{"formula": "ruthenium substituting for aluminum at the coincidence interface between Al-terminated θ-CuAl2(001) and O-terminated α-quartz SiO2(0001)", "case": "lowest-energy site, one solute atom per 1.08 nm², 3:5 surface unit cell match, twist angle 15°, SiO2 strain 3.5% and -0.4%", "xc": "r²SCAN", "remark": "an idealized interface, with no sites tried inside the SiO2; the partner has distorted; a lower, rearranged form isn't counted", "shortest Ru-Al distance from the solute [Å]": 2.36, "shortest Ru-Cu distance from the solute [Å]": 2.83, "Voronoi volume of the Ru solute [Å³]": 14.3}